Computed values

* SiH(NMe2)3 adsorbed on bare In0.5Ga0.5As(110), coverage 0.69 per nm², intact: RPBE-D3//r²SCAN+rVV10 (remark: the same calculation in r2SCAN+rVV10 missed its lab check; the alloy is an ordered stand-in) adsorption energy E_ads (negative = exothermic) -0.81 eV
* gas-phase ion-pair formation e⁻ + BCl2(OSiMe3) → BCl(OSiMe3)⁺ + Cl⁻ + e⁻: CCSD(T)//ωB97X-D3(BJ) (remark: not checked against measurements) thermochemical threshold E_th(0 K) 7.54 eV
* the aqueous half-reaction [TiOCl2(OH)(H2O)2]⁻ + H⁺ + e⁻ ⇌ [TiCl2(OH)2(H2O)2]⁻: ωB97M-V/SMD//B3LYP-D4 with 12 explicit outer waters (remark: the method's mean absolute error on like measurements is 0.19 V) standard reduction potential E° versus the standard hydrogen electrode 0.02 V
* amorphous form of InGaZnO₄, O atom (bonded to 1 In and 2 Ga; 2.55 Å from the defect) at an O vacancy with one H 3.5 Å away (charge -1; as H on metal; the missing O was bonded to 3 In and 1 Ga; the metals nearest to the vacant site are In at 1.6 Å, In at 1.8 Å, In at 2.2 Å, Zn at 3.5 Å and Ga at 3.6 Å): LAK on r²SCAN geometries (remark: such values missed their lab check; a learned potential made the glass; metals trap two of the electrons, and in HSE06 such forms are almost never as stable as charge +1; the sign means little, as η is near 1) ¹⁷O quadrupole coupling constant (C_Q) 4.41 MHz
* amorphous InZnO_x (In/Zn = 1/2), Zn atom (neighbours O at 1.95, 2.01, 2.18 and 2.44 Å; H at 1.63 Å; nearest metal Zn at 2.65 Å; 1.63 Å from the defect) at interstitial H (charge -1; as H on metal; nearest metals Zn at 1.6 Å, Zn at 1.7 Å, In at 2.8 Å, Zn at 2.8 Å and Zn at 3.3 Å): r²SCAN (remark: not checked against measurements; a learned potential made the glass; usually not the lowest form at this charge; without the cell's charged background, about 0.2 eV higher per unit of positive charge; with the core hole its sign may differ) initial-state Zn 1s binding energy relative to the average for zinc in the defect-free film 0.74 eV, change in the atom's initial-state Zn 1s binding energy on introducing the defect 0.20 eV
* amorphous InGaO_x (In/Ga = 1/2), Ga atom (bonded to 4 O; 2.37 Å from the defect) at interstitial H (charge -1; as a hydroxyl; nearest metals Ga at 2.4 Å, Ga at 2.5 Å, Ga at 2.5 Å, In at 2.9 Å and Ga at 3.2 Å): LAK on r²SCAN geometries (remark: such values missed their lab check; a learned potential made the glass; metals trap two of the electrons, and in HSE06 such forms are almost never as stable as charge +1) ⁷¹Ga quadrupolar coupling constant C_Q 21.6 MHz
* ruthenium monosilicide (Pm3̄m), randomly placed C atoms on Ru sites, defect-to-lattice-site ratio 6.1:100, corresponding to 12% of the ruthenium positions: PBEsol (remark: the lattice partly rebuilt itself on relaxing) d_min(C–C) 2.69 Å, shortest C–Ru distance 2.06 Å, shortest C–Si distance 1.74 Å, d_min(Ru–Ru) 2.73 Å, shortest Ru–Si distance 2.25 Å, d_min(Si–Si) 2.45 Å
* hafnium(IV) carbide (Fm3̄m), Pt diffusion via vacancies, substitutional on the Hf site, paired with V_Hf: optB86b-vdW on r²SCAN geometries (remark: the same calculation in r2SCAN missed its lab check; an upper bound) activation energy for diffusion with a frozen-in vacancy concentration 3.58 eV